Computed values

| formula | space group | theory | D(E) averaged from about 0.2 eV below to about 0.2 eV above E<sub>F</sub> [states/eV per atom] |
|---|---|---|---|
| InNi<sub>4</sub>Y | No. 216 | vdW-DF-cx | 0.708 |